Simulation summary

Q: What does HSE06 on r2SCAN geometries give for crystalline ZnSe (F-43m) containing 6.25 Cu_Zn impurities per hundred Zn sites (1.4×10²¹ cm⁻³) (neutral dopants in a periodic supercell, undoped r2SCAN lattice parameters, without SOC) (remark: not checked against measurements)?
A: The mean energy of the second-lowest minority-spin Cu d level in the valence band (above the valence band edge) is -0.190 eV, the bottom of the second-lowest minority-spin Cu d level in the valence band (above the valence band edge) is -0.220 eV, the top of the second-lowest minority-spin Cu d level in the valence band (above the valence band edge) is -0.130 eV, the filling of the second-lowest minority-spin Cu d level in the valence band is 56 % and the share on Cu of the second-lowest minority-spin Cu d level in the valence band is 31 %.